Computed values

When the (013) surface of TiNiGe (Pnma) (no spin) is calculated with r²SCAN, the work function φ is 4.45 eV.

We ran r2SCAN+rVV10 on the BiIn$_2$Se(001) surface (I4$_1$/amd) and found that its work function φ is 4.32 eV.

When the Co$_7$Hf$_2$(130) surface (Fmmm) is calculated with r²SCAN, the work function φ is 4.15 eV.

When the (101) surface of Fe8Co2Ga (C2/m) is calculated with r²SCAN, the work function φ is 3.89 eV.

We ran r²SCAN on the Zn$_4$Pt$_2$Y(310) surface (P4$_2$/mnm) and found that its work function φ is 3.85 eV.

We ran GGA-PBEsol on the TiNdGe(001) surface (P4/nmm) and found that its work function φ is 2.69 eV.

When the SnOsTh$_2$(001) surface (P2$_1$/m) is calculated with r2SCAN+rVV10, the work function φ is 2.95 eV.

We ran r²SCAN on the HfPt$_2$Si(211) surface (Pnma) and found that its work function φ is 4.51 eV.

When the ThHo$_2$(01$\bar{1}$5) surface (R$\bar{3}$m) is calculated with r²SCAN, the work function φ is 3.33 eV.

We ran r²SCAN on the Ga$_4$V$_2$Dy(321) surface (I4/mmm) and found that its work function φ is 3.90 eV.

We ran r²SCAN on the (103) surface of TiTa2C3 (Immm) and found that its work function φ is 3.55 eV.

We ran r²SCAN on the (041) surface of NbV2C (Cmcm) and found that its work function φ is 3.87 eV.

We ran r²SCAN on the Pd$_3$MgP$_2$(201) surface (C2/m) and found that its work function φ is 4.27 eV.

When the RhMn$_3$As$_4$(011) surface (P2/m) is calculated with r²SCAN, the work function φ is 4.93 eV.

When the MoScSi(10$\bar{1}$0) surface (P$\bar{6}$2m) is calculated with r²SCAN, the work function φ is 3.60 eV.

We ran r²SCAN on the ZnSr$_2$GeSi$_2$(10$\bar{1}$4) surface (P6$_3$/mmc) and found that its work function φ is 3.46 eV.

When the (001) surface of CaNbO3 (Pnma) is calculated with r²SCAN, the work function φ is 2.81 eV.

We ran r²SCAN on the MoLi$_3$O$_4$(001) surface (Pmmn) and found that its work function φ is 2.97 eV.

We ran r²SCAN on the AuFe$_3$(111) surface (P4/mmm) and found that its work function φ is 4.35 eV.

When the Au$_2$CuLa$_2$(001) surface (C2/m) is calculated with r²SCAN, the work function φ is 2.85 eV.

We ran r²SCAN on the Fe$_7$Mn(101) surface (I4/mmm) and found that its work function φ is 3.94 eV.

We ran r²SCAN on the (10-14) surface of Mg2Au3Ga (P-3m1) and found that its work function φ is 4.23 eV.

When the (310) surface of TiV5 (C2/m) is calculated with r²SCAN, the work function φ is 4.66 eV.

When the Ga$_2$Fe$_6$B(311) surface (Fm$\bar{3}$m) is calculated with r²SCAN, the work function φ is 4.52 eV.